Calculated properties

| crystal | method | remark | work of separation [J/m²] |
|---|---|---|---|
| P42/mnm Ti2N(110) on Fd-3m ZnAl2S4(111) | r2SCAN+rVV10 | this method failed a lab check: work of separation | 2.83 |
| film of TaS₂ (0001) on MgTe₂O₅ (110) | r2SCAN+rVV10 | this method failed a lab check: work of separation | 0.263 |